DFT (PBE) predicts that GaAlAsSb (R3m) has a formation energy per atom of -0.27 eV atom⁻¹.
DFT (PBEsol) predicts that GeSSe (Pc) has a directionally averaged hole effective mass (harmonic mean) of 0.500 mₑ and a ΔE vs. I212121 order of 0.653 meV per atom.